PaTcTe6SO16(SO4)3 [No. 1] was studied in r2SCAN+rVV10, where its G equals 21 GPa and its E equals 52 GPa.